Computed values

Q: What does r²SCAN+rVV10 give for bilayer CuCl(OH) (remark: this method failed a lab check: normal stiffness)?
A: The normal stiffness is 108 GPa/nm.

Q: What does r²SCAN+rVV10 give for the YSi₂ (112̄0) (P6/mmm)/PbI₂ (0001) (P6₃mc) [4H polytype] interface?
A: The shortest distance across is 3.39 Å and the interface dipole is 0.0679 eV.

Task: estimate the r2SCAN result for an AuMg electrode on amorphous SiO₂ (remark: a learned potential made the glass).
Answer: effective work function 3.53 eV, work function of the parted electrode 3.44 eV and unrelaxed work of separation 1.19 J/m²

Q: What does r²SCAN+rVV10 give for the TiAl (101) (P4/mmm)/Ge₄As₂Te₇ (0001) (R3̄m) interface (remark: this method failed a lab check: work of separation)?
A: The work of separation is 1.25 J/m².